Computed values

Calculations on C3GaInTi5 [R3m, No. 160] (spin-orbit: if heavy) with phonons alone in r2SCAN, at 300 K yield a phonon contribution to the electrical resistivity at 300 K at the r2SCAN level, with any spin-orbit coupling (SOC) correction included of 16.90 uOhm cm and a r2SCAN electron mean free path at 300 K, including any spin-orbit correction of 12.3 nm.

Calculations on As4BrRb3Zn4 [P4/mmm, No. 123] with GGA-PBEsol yield a magnetic moment of 0.00 Bohr magnetons per atom.

With PBE0, we obtain for LuZn2Hf2F15 [R3c] an ε(0) of 6.3.

With r²SCAN, we obtain for CSY2 [R-3m, No. 166] a calculated band-gap energy of 0.12 eV.

With r²SCAN, we obtain for Mn2PdAl2B2 [Cmmm] a resistivity × mean free path (ρλ) of 16.1 10⁻¹⁶ Ω m², a best-axis resistivity scaling figure of merit ρ_0 × λ of 11.3 10⁻¹⁶ Ω m², a ρ_0λ along the worst transport axis of 22.1 10⁻¹⁶ Ω m² and a spin polarization P of the electric current (P < 0 for minority spin) of 0.00 %.

With r²SCAN, we obtain for Sr2MgH4F2 [I4/mmm] a crystallographic density D_x of 3.16 g/cm^3, a ΔE vs. competing phases of 143 meV per atom and an atomisation energy per atom of 3.42 eV per atom.

Calculations on NbO12Ta2Y3 [C2/c, No. 15] with r²SCAN yield a shear modulus μ of 73 GPa and a Young's modulus of 190 GPa.

Calculations on a (001)-oriented Al11NO15 surface [P1, No. 1] with r²SCAN yield a surface energy γ of 1.61 J m⁻².

Calculations on Sn4As3Se [I4/mmm] with GGA-PBEsol yield a magnetic moment of 0.00 Bohr magnetons per atom.

With r²SCAN, we obtain for HoMn6Ge6 [P6/mmm] (remark: 4f moments left out) a magnetic moment of 0.00 Bohr magnetons per atom.

With Boltzmann equation in r2SCAN, we obtain for O12Ti3W2 [Pbcn, No. 60] a fraction of the phonon thermal conductivity carried by interband tunneling at 300 K (r2SCAN BTE) of 62.05 % and an average frequency-normalised phonon broadening at 300 K at the r2SCAN level of 6.6 %.

With r²SCAN, we obtain for the (111) surface of MgCd3 [Pm-3m] a surface energy γ of 0.46 J m⁻².